First-principles data

Mg$_2$Mo$_3$O$_8$ (P6$_3$mc), Mo-on-Mg antisite (Mo$_\text{Mg}$), Wyckoff position 2b at (1/3, 2/3, 0.39) / HSE06 (remark: further charges may be stable) / transition level above valence band (+3/+2): 0.18 eV / transition level below conduction band (+3/+2): 1.72 eV / transition level above valence band (+2/+1): 0.70 eV / transition level below conduction band (+2/+1): 1.20 eV
InGa$_2$N$_3$ (Cmc2$_1$), Ga vacancy (V$_\text{Ga}$) / r2SCAN with HSE06 band edges (remark: further charges may be stable) / transition level above valence band (+3/+2): 0.65 eV / transition level below conduction band (+3/+2): 1.51 eV / transition level above valence band (+2/+1): 1.05 eV / transition level below conduction band (+2/+1): 1.11 eV / transition level above valence band (0/-1): 1.39 eV / transition level below conduction band (0/-1): 0.77 eV